First-principles data

| Crystal | Symmetry | Case | Method | Remark | Result | measured |
|---|---|---|---|---|---|---|
| copper silver sulfide | Pnma | v<sub>Cu</sub><sup>0</sup> center | DFT (r2SCAN) | - | change in total cell magnetization due to one vacancy 0.00 μB | - |
| TaTeS | P2<sub>1</sub>/m | - | DFT (r2SCAN) | - | net magnetization 0.00 Bohr magnetons per atom | - |
| inverse perovskite InSc<sub>3</sub>N | - | - | DFT-PBEsol | - | net magnetization 0.00 Bohr magnetons per atom | - |
| Ti2Ni3Be | P63/mmc | - | DFT (r2SCAN) | - | Fermi velocity (RMS average) 2.46 10⁵ m/s; plasma frequency along the a axis 3.21 eV; plasma frequency ω<sub>p</sub> along b 3.21 eV; plasma energy along the c direction 4.28 eV | - |
| ordered Cd<sub>0.2</sub>Zn<sub>0.8</sub>S | P3m1 | - | r²SCAN+rVV10 | - | enthalpy of formation -0.91 eV atom⁻¹ | - |
| Sn<sub>3</sub>In<sub>4</sub>O<sub>12</sub> | P-1 | Ag<sub>In</sub> center | the study of a defect (r²SCAN, against HSE06's band edges) | - | defect formation energy at mid-gap under the most favorable growth conditions 2.15 eV | - |
| Si<sub>2</sub>Se | Cmcm | - | r²SCAN+rVV10 | - | exfoliation energy (E<sub>exf</sub>) 18.1 meV Å⁻²; exfoliation energy without dispersion correction 4.26 meV Å⁻² | - |
| CrInBa<sub>3</sub>O<sub>6</sub> | R-3c | - | DFT (r2SCAN) | - | bulk modulus B 111 GPa | - |
| Al2CS | R-3m | - | DFT (r2SCAN) | - | average volume per atom 15.8 Å3/atom | - |
| zirconium tin carbide MAX phase | P6<sub>3</sub>/mmc | - | r²SCAN+rVV10 | - | elongation of the Wulff polyhedron 1.21; flatness of the equilibrium crystal habit 1; surface area fraction of the dominant form on the equilibrium crystal shape 40 %; weighted surface energy γ̄ (Wulff shape) 2.00 J/m^2; formation energy ΔE<sub>f</sub> for a 5 nm crystallite -0.630 eV atom⁻¹; degree of sphericity of the equilibrium crystal habit 0.94 | - |
| Zn<sub>12</sub>Ca | I4/mmm | non-spin-polarized | DFT (r2SCAN) | - | enthalpy of formation -0.15 eV atom⁻¹ | - |
| Ta<sub>3</sub>TiC<sub>4</sub> | Pm-3m | - | DFT (r2SCAN) | - | enthalpy of formation -0.81 eV atom⁻¹ | - |
| AuScO2 | P63/mmc | - | r²SCAN+rVV10 | - | mass density 8.33 g/cm3; E<sub>coh</sub> 5.89 eV atom⁻¹ | - |
| LuFe10Si2 | Immm | - | DFT (r2SCAN) | - | shear elastic modulus 86 GPa; modulus of elasticity 214 GPa | - |
| rock-salt scandium monophosphide | - | - | r²SCAN+rVV10 | - | mass density 3.38 g/cm3; E<sub>compound</sub> − E<sub>competing</sub> phases -273 meV atom⁻¹; E<sub>coh</sub> 5.59 eV atom⁻¹; D(E<sub>F</sub>) 0.10 per eV per atom | density 3.28 g/cm³ (X-ray), cohesive energy 1062 kJ/mol (heats of formation) |
| GaBiTe<sub>2</sub> | R3m | - | r²SCAN+rVV10 | - | elongation of the Wulff polyhedron 1 | - |
| Mo<sub>4</sub>W<sub>4</sub>V<sub>3</sub> | I4/mmm | - | DFT (r2SCAN) | - | mass density 12.75 g/cm3; E<sub>compound</sub> − E<sub>competing</sub> phases 28 meV atom⁻¹; E<sub>coh</sub> 6.30 eV atom⁻¹; D(E<sub>F</sub>) 0.47 per eV per atom | - |
| Sn<sub>7</sub>Zr<sub>10</sub> | P-31m | - | DFT (r2SCAN) | - | bulk modulus B 111 GPa | - |
| zinc-blende GaSb | F-43m | interstitial Ga | a hydrogen-like model (on r²SCAN+rVV10's band mass) | a hydrogen-like estimate | DD-RSH-CAM donor ionization energy 0.00 eV; deepest defect level from the nearest band edge (DD-RSH-CAM) 0.00 eV | - |
| Hf2ZnAl5 | Pbam | (201) surface | DFT (r2SCAN) | - | work function Φ 4.51 eV | - |
| YLiB | Cmcm | - | DFT (r2SCAN) | - | mass density 3.08 g/cm3; E<sub>compound</sub> − E<sub>competing</sub> phases 24 meV atom⁻¹; E<sub>coh</sub> 4.25 eV atom⁻¹; D(E<sub>F</sub>) 0.56 per eV per atom | - |
| Cu7Si | Fm-3m | interstitial He | DFT (r2SCAN) | - | binding energy for single-He insertion -4.12 eV; volume occupied by a single inserted He atom 10.9 Å³; change in total magnetic moment of the cell on adding one He atom 0.00 μB | - |
| HfScSb | P4/nmm | - | r²SCAN+rVV10 | - | shear elastic modulus 42 GPa; modulus of elasticity 110 GPa | - |
| Zr<sub>3</sub>NiN<sub>3</sub> | P4/mmm | - | DFT (r2SCAN) | - | mass density 7.33 g/cm3; E<sub>compound</sub> − E<sub>competing</sub> phases 19 meV atom⁻¹; E<sub>coh</sub> 6.80 eV atom⁻¹; D(E<sub>F</sub>) 0.23 per eV per atom | - |
| Mg8Hg3RuS12 | P1 | (001) surface, another cut | DFT (r2SCAN) | - | surface energy σ 0.50 J/m^2 | - |
| Nb<sub>4</sub>SiTe<sub>4</sub>(130) surface | Pbam | - | r²SCAN+rVV10 | - | surface energy σ 0.17 J/m^2 | - |
| ordered Hg<sub>0.6</sub>Cd<sub>0.4</sub> | Fdd2 | - | r²SCAN+rVV10 | with most of the surface rearranged | elongation of the Wulff polyhedron 1.05; flatness of the equilibrium crystal habit 1.025; surface area fraction of the dominant form on the equilibrium crystal shape 34 %; weighted surface energy γ̄ (Wulff shape) 0.55 J/m^2; formation energy ΔE<sub>f</sub> for a 5 nm crystallite 0.117 eV atom⁻¹; degree of sphericity of the equilibrium crystal habit 0.95 | - |
| ScTlTe<sub>2</sub> | R-3m | - | DFT (r2SCAN) | - | average volume per atom 31.9 Å3/atom | - |
| Sn<sub>2</sub>ZnY | P4/nmm | face: (0 0 1) | DFT (r2SCAN) | - | γ_(001) for the most stable termination 0.53 J/m^2; work function Φ of the (001) surface (lowest-energy termination) 4.31 eV | - |
| SnBi<sub>2</sub>Se<sub>4</sub> | R-3m | - | r²SCAN+rVV10 | - | net magnetization 0.00 Bohr magnetons per atom | - |
| Pb<sub>3</sub>Zr<sub>5</sub>S | P6<sub>3</sub>/mcm | - | DFT (r2SCAN) | - | mass density 9.39 g/cm3; E<sub>compound</sub> − E<sub>competing</sub> phases -59 meV atom⁻¹; E<sub>coh</sub> 5.20 eV atom⁻¹; D(E<sub>F</sub>) 0.43 per eV per atom | - |
| RhNi<sub>3</sub>Hf<sub>4</sub> | Pmm2 | - | DFT (r2SCAN) | - | net magnetization 0.00 Bohr magnetons per atom | - |